First-principles data

Crystal, Space group, Case, Theory, Remark, Substitution energy [eV]
ZnSiO3, Ibam, "Ga_Si, 1 in 8", r2SCAN meta-GGA, -, 5.66
LiZrPdAl, F-43m, "Y_Zr, 1 in 8", PET-OMat-S (machine-learned potential), -, 0.01
Pd2AuZn, P4/mmm, "Cu_Au, 1 in 8", DFT (PBEsol), -, 0.18
W3P, C2, "Te_P, 1 in 8", r2SCAN+SOC, doubtful: it includes the strain energy of another functional's geometry, 4.79
Nb3Au2, I4/mmm, "Ga_Au, 1 in 10", HSE06 hybrid DFT, -, -0.17
Bi2Se3O10, C2/c, "In_Se (4-fold site), 1 in 6", DFT-LDA, doubtful: it includes the strain energy of another functional's geometry, 1.60
K2Li2ZrTe4, C2, "Sb substituting for Zr, 1 in 4", vdW-DF2, doubtful: it includes the strain energy of another functional's geometry, 3.43
Ti2Nb4N3, Cm, "W_Nb (site 3 of 3), 1 in 12", DFT (PBEsol), -, 0.82
B-Ta2O5, -, "Bi_Ta, 1 in 8", PET-OMat-S (machine-learned potential), -, 7.89
Fe2Bi5O12, P-1, "Se_O (site 3 of 4), 1 in 24", r2SCAN meta-GGA, "not the ground state; doubtful: the cells may differ in a second way, such as a distortion that only some of them made, so their differences needn't come from the stated change", 2.25
Pd3Ni4Ge4, Imm2, "Si substituting for Ge (9-fold site), 1 in 12", r2SCAN+SOC, doubtful: it includes the strain energy of another functional's geometry, -0.60
Ba2GeTe2F2, P-4m2, "S_Te, 1 in 8", PET-MAD-S 1.6 (machine-learned potential), -, -0.39
YScIn2N4, C2/m, "Hf substituting for Sc, 1 in 4", SevenNet-l3i5+D3(BJ) (machine-learned potential), -, -0.06
MgLa2Zn3Ga4, C222, "Si_Ga (site 2 of 3), 1 in 12", HSE06 hybrid DFT, -, 0.38
D019 Ti3Al, -, "Hg_Al, 1 in 12", AM05, doubtful: it includes the strain energy of another functional's geometry, 0.88
B6C, R-3m, "Zn substituting for B (next to 1 C), 1 in 48", r2SCAN+SOC, -, 3.79
Cu2Al3, P-3m1, "Bi substituting for Al (11-fold site), 1 in 18", DFT-LDA, doubtful: it includes the strain energy of another functional's geometry, 2.03
Tl3SCl, C2/m, "Ca_Tl (next to 3 S), 1 in 18", rMS-RPBEl, doubtful: it includes the strain energy of another functional's geometry, -1.74
CoNi3Cu4, P4mm, "Cd_Cu (site 2 of 3), 1 in 16", rVV10, doubtful: it includes the strain energy of another functional's geometry, 0.53
Hf2CN, I41/amd, "O_N, 1 in 8", r2SCAN meta-GGA, -, -1.42
ZrNi2Si2, I4/mmm, "Ga_Ni, 1 in 10", r2SCAN meta-GGA, -, 1.37
zinc-blende ZnSe, F-43m, "B substituting for Zn, 1 in 16", PET-OMat-S+D3(BJ) (machine-learned potential), -, 2.69
Nb2Sn2S7Se, P3m1, "Bi substituting for Nb (next to 3 S and 3 Se), 1 in 6", BEEF-vdW, doubtful: it includes the strain energy of another functional's geometry, 2.56
Co2Si, Pnma, "Ge_Co (site 1 of 2), 1 in 16", HSE06 hybrid DFT, doubtful, 0.67
Ti6PtAu, Pm-3, "Cu_Au, 1 in 4", optB88-vdW, doubtful: it includes the strain energy of another functional's geometry, 1.22
HfTiGe, P31m, "Mo_Hf, 1 in 9", HSE06 hybrid DFT, doubtful: it includes the strain energy of another functional's geometry, 1.20
InAl3AsSb3, Amm2, "Ga_Al (next to 1 As and 3 Sb), 1 in 12", HSE06 hybrid DFT, doubtful: it includes the strain energy of another functional's geometry, 0.16
YbB2, P6/mmm, "C_B, 1 in 36", MACE-MPA-0 (machine-learned potential), doubtful: it relaxed to a cell whose proportions differ from the given one's by over 8%, -0.06
LiBa2AgP2, P-6m2, "Pd_Li, 1 in 4", AM05, doubtful: it includes the strain energy of another functional's geometry, 0.28
Ti4VGe3, C2/c, "Mn substituting for V, 1 in 4", PET-OMat-S (machine-learned potential), -, 0.28
Ti5In2N3, R-3m, "Pb substituting for In, 1 in 8", r2SCAN meta-GGA, -, 0.80
ScIn2Al3N6, Cm, "Cd_Al (site 2 of 3), 1 in 9", DFT (PBEsol), -, 5.38